First-principles data

| Compound | Case | Method | Remark | (+2/+1) charge transition level above the VBM of 4H-SiC [eV] | Depth of the +2/+1 charge transition level below the conduction band edge of 4H-SiC [eV] | Fermi level above the amorphous SiO₂ VBM at which charge states +2 and +1 have equal formation energy [eV] | Trap level (+2/+1) below EC of a-SiO₂ [eV] | (+1/0) charge transition level above the VBM of 4H-SiC [eV] | Depth of the +1/0 charge transition level below the conduction band edge of 4H-SiC [eV] |
|---|---|---|---|---|---|---|---|---|---|
| a Si vacancy near the interface of SiO2 on 4H-SiC(1-100) | 2.1 Å into the 4H-SiC from interface 2, at a site bonded to 4 C | HSE06 | one site in one model; the defect moves or rebonds away from this site; includes a wider rearrangement of the stack; this method missed its lab check | 1.16 | 1.98 | 3.65 | 3.82 | 2.48 | 0.65 |